{"compound": "monoclinic CoGeNi₃Si₃", "space_group": "#6", "system": "applied [100]–[010] shear of +2.25%", "method": "PBEsol", "DOS within ~0.2 eV of EF [states/eV per atom]": 0.278, "strain-induced change in total energy [meV atom⁻¹]": 2.724, "shear component of the stress tensor [GPa]": 3.222}